[r2SCAN+U] Ni10Ge3O16 in R-3m: shear modulus = 96 GPa, Young's modulus = 248 GPa
[r2SCAN meta-GGA] CsCl-type MnNi: net magnetic moment = 2.40 μB/atom
[r2SCAN+U] Rh3IrW2O12 in Cmm2: density = 9.03 g/cm³, energy above competing phases = 33 meV/atom
[r2SCAN meta-GGA] Y6Sc7Te14 in R-3: density = 5.76 g/cm³, energy above competing phases = 51 meV/atom, cohesive energy = 4.57 eV/atom, states at Fermi level = 0.63 per eV per atom